hydroxylated rutile SnO2(110), with 4.7 terminal OH and 4.7 bridging OH per nm², etch step *Sn + *OH + HBr(g) → *Sn-Br + H2O(g) (HBr turning OH into H2O), simulation cell of 1.29 nm² | RPBE//r2SCAN+rVV10 (remark: not checked against measurements; a higher saddle may lie on the way; a lower path may exist; sensitive to the slab's thickness; the saddle covers only a later part of the step) | energy of the transition state with respect to the infinitely separated reactants 0.58 eV
Hf2Si2O5N2 (amorphous), reaction Hf-O + NH3 → Hf-NH2 + H-O of one molecule with one Hf-O bond, arithmetic mean across 3 typical bonds | rev-vdW-DF2 on r2SCAN+rVV10 geometries (remark: barely checked against measurements; a learned potential made the glass; probably about 0.2 eV too low, to judge by coupled cluster on molecules; the search is unsure in glasses with a metal; at some sites the attacked bond doesn't fully break) | barrier height ΔE‡ relative to the infinitely separated molecule and glass 1.90 eV
LaAlO3 (amorphous), reaction La-O + CH3OH → La-OCH3 + H-O of one molecule with one La-O bond, at one representative 2.64 Å La–O bond, attacked La coordinated by 7 O, leaving O by 2 Al and 1 La at 92° and 113° to that bond | rev-vdW-DF2 on r2SCAN+rVV10 geometries (remark: barely checked against measurements; a learned potential made the glass; other bonds change too; probably about 0.2 eV too low, to judge by coupled cluster on molecules; the search is unsure in glasses with a metal; the attacked bond doesn't fully break) | barrier height ΔE‡ relative to the infinitely separated molecule and glass 2.33 eV | ΔE‡ relative to the molecule's lowest minimum beside the bond 0.44 eV
Ti(0001) surface, no adsorbates or surface termination groups, reaction N2H4 → NHNH2* + H* (dissociative adsorption), A = 1.19 nm² per surface cell | rev-vdW-DF2//r2SCAN+rVV10 (remark: r2SCAN+rVV10 missed its lab check on barriers; its electronic state is in doubt; r2SCAN+rVV10's magnetism here may be an artefact) | ETS − E(separated reactants) -1.49 eV | reverse barrier 2.32 eV
amorphous Si4O5N2, reaction Si-O + H2 → Si-H + H-O of one molecule with one Si-O bond, at one 1.63 Å bond picked as typical, with the attacked Si bonded to 2 O and 2 N, and the leaving O to 2 Si at an angle of 152° to the bond | rev-vdW-DF2 on r2SCAN+rVV10 geometries (remark: barely checked against measurements; a learned potential made the glass; probably about 0.2 eV too low, to judge by coupled cluster on molecules; the highest of 2 saddles) | barrier height ΔE‡ relative to the infinitely separated molecule and glass 2.70 eV | ΔE‡ relative to the molecule's lowest minimum beside the bond 2.86 eV
amorphous Al3O3N, reaction Al-N + H2 → Al-H + H-N of one molecule with one Al-N bond, at one 1.97 Å bond picked as typical, with the attacked Al bonded to 3 O and 2 N, and the leaving N to 4 Al at angles of 88°, 98° and 124° to the bond | r2SCAN on r2SCAN+rVV10 geometries (remark: barely checked against measurements; a learned potential made the glass; other bonds change too; probably about 0.2 eV too low, to judge by coupled cluster on molecules; the search is unsure in glasses with a metal) | barrier height ΔE‡ relative to the infinitely separated molecule and glass 2.78 eV | ΔE‡ relative to the molecule's lowest minimum beside the bond 1.70 eV
single-silanol-terminated (101) surface of α-cristobalite SiO2 with a hydroxyl density of 4.9 nm⁻², etch step (*O)ZrF3 + H2O(g) → *OH + ZrF3(OH)(g) (H2O breaking the last Zr-O back bond; once the site has reacted with 2 HF; Zr in place of the reacting Si atom; the site also has a dative bond to *OH), simulation cell of 1.63 nm² | RPBE//r2SCAN+rVV10 (remark: r2SCAN+rVV10 missed its lab check on barriers; in some methods the barrier is that of a needless saddle; the saddle may be that of another motion) | energy of the transition state with respect to the infinitely separated reactants 1.21 eV | reverse barrier (from the adsorbed state) 1.68 eV | effective barrier (largest energy rise from an earlier to a later state along the pathway, including desorption) 1.41 eV
SrTiO3 (amorphous), reaction Ti-O + H2 → Ti-H + H-O of one molecule with one Ti-O bond, for cleavage of one typical 1.74 Å bond between the Ti under attack (bound to 5 O) and the departing O (bound to 1 Ti and 3 Sr, at 111°, 127° and 142° to that bond) | r2SCAN on r2SCAN+rVV10 geometries (remark: barely checked against measurements; a learned potential made the glass; other bonds change too; probably about 0.2 eV too low, to judge by coupled cluster on molecules; the search is unsure in glasses with a metal; reducing the cations instead may be far more favourable; the attacked bond doesn't fully break) | barrier height ΔE‡ relative to the infinitely separated molecule and glass 1.72 eV
hydrogenated amorphous silicon carbide (SiC:H) with 42% H (modelled as Si40C44H60), reaction Si-C + HCl → Si-Cl + H-C of one molecule with one Si-C bond, at one 1.88 Å bond picked as typical, with the attacked Si bonded to 4 C, and the leaving C to 2 H and 2 Si at angles of 107°, 108° and 111° to the bond | rev-vdW-DF2 on r2SCAN+rVV10 geometries (remark: barely checked against measurements; the glass is a bond-switching model; probably about 0.2 eV too low, to judge by coupled cluster on molecules) | barrier height ΔE‡ relative to the infinitely separated molecule and glass 1.94 eV | ΔE‡ relative to the molecule's lowest minimum beside the bond 2.24 eV
Si(111) terminated with one Cl per outermost Si atom, etch step (*Si)2SiCl2 + Cl(g) → (*Si)SiCl3 + *Si• (Cl• breaking the Si-Si back bond; once the site has reacted with 1 Cl2), surface area of 1.15 nm² per cell | HSE06-D3(BJ)//r2SCAN+rVV10 with a ωB97M-V cluster correction (remark: r2SCAN+rVV10 missed its lab check on barriers; an adsorbed atom starts beneath the surface; includes the strain of a crowded layer; semilocal DFT tends to lower or remove radicals' barriers; without the halogen atom's spin-orbit coupling) | ETS − E_separated reactants 0.37 eV
amorphous SiBCN containing 8 atomic percent hydrogen (modeled as Si28B24N54C8H10), reaction B-C + CH3OH → B-OCH3 + H-C of one molecule with one B-C bond, for one 1.53 Å bond between the attacked B (bound to 2 N, 1 C) and the leaving C (bound to 2 B, 2 Si, at 86°, 113° and 129° to the bond), selected for a low-energy transition state | rev-vdW-DF2 on r2SCAN+rVV10 geometries (remark: barely checked against measurements; the glass is a bond-switching model; this glass's gap and easiest reactions may be those of defects; probably about 0.2 eV too low, to judge by coupled cluster on molecules) | barrier height ΔE‡ relative to the infinitely separated molecule and glass 1.03 eV | ΔE‡ relative to the molecule's lowest minimum beside the bond 1.43 eV
silicon-rich hydrogenated amorphous silicon nitride (SiN:H) with 13% H (modelled as Si52N56H16), reaction Si-H + NH3 → Si-NH2 + H2 of one molecule with one Si-H bond, at one 1.48 Å bond picked for a low transition state, with the attacked Si bonded to 1 H and 3 N, and the leaving H to 1 Si | r2SCAN on r2SCAN+rVV10 geometries (remark: barely checked against measurements; the glass is a bond-switching model; other bonds change too; probably about 0.2 eV too low, to judge by coupled cluster on molecules; a higher saddle may lie on the way) | barrier height ΔE‡ relative to the infinitely separated molecule and glass 1.05 eV
GeS2 (amorphous), reaction S-S + HBr → S-Br + H-S of one molecule with one S-S bond, at one 2.06 Å bond picked for a low transition state, with the attacked S bonded to 1 S and 1 Ge, and the leaving S to 2 S at an angle of 107° to the bond | rev-vdW-DF2 on r2SCAN+rVV10 geometries (remark: barely checked against measurements; a learned potential made the glass; probably about 0.2 eV too low, to judge by coupled cluster on molecules; the highest of 3 saddles; a higher saddle may lie on the way) | barrier height ΔE‡ relative to the infinitely separated molecule and glass 0.71 eV | ΔE‡ relative to the molecule's lowest minimum beside the bond 1.10 eV
amorphous GeSe, reaction Ge-Ge + NH3 → Ge-NH2 + H-Ge of one molecule with one Ge-Ge bond, at one 2.5 Å bond picked for a low transition state, with the attacked Ge bonded to 4 Ge, and the leaving Ge to 3 Se and 1 Ge at angles of 92°, 93° and 148° to the bond | r2SCAN+rVV10 (remark: barely checked against measurements; a learned potential made the glass; probably about 0.2 eV too low, to judge by coupled cluster on molecules; a higher saddle may lie on the way) | barrier height ΔE‡ relative to the infinitely separated molecule and glass 1.36 eV | ΔE‡ relative to the molecule's lowest minimum beside the bond 0.87 eV
HfSiO4 (amorphous), reaction Si-O + HBr → Si-Br + H-O of one molecule with one Si-O bond, breaking one 1.6 Å bond picked so that both TS and product lie low in energy, where the target Si has 4 bonds to O and the outgoing O has 2 to Si meeting at 130° | rev-vdW-DF2 on r2SCAN+rVV10 geometries (remark: barely checked against measurements; a learned potential made the glass; other bonds change too; probably about 0.2 eV too low, to judge by coupled cluster on molecules; the search is unsure in glasses with a metal; the highest of 2 saddles; the attacked bond doesn't fully break; a higher saddle may lie on the way) | barrier height ΔE‡ relative to the infinitely separated molecule and glass 0.66 eV
organosilicate glass (SiCOH) in porous form (methyl:Si = 2:3, cell formula Si27C18O45H54), reaction Si-O + H2S → Si-SH + H-O of one molecule with one Si-O bond, single typical site: bond length 1.61 Å, Si under attack with 4 O neighbors, departing O with 2 Si neighbors and a bond angle of 149° | r2SCAN on r2SCAN+rVV10 geometries (remark: barely checked against measurements; the glass is a bond-switching model; probably about 0.2 eV too low, to judge by coupled cluster on molecules) | barrier height ΔE‡ relative to the infinitely separated molecule and glass 2.12 eV | ΔE‡ relative to the molecule's lowest minimum beside the bond 2.32 eV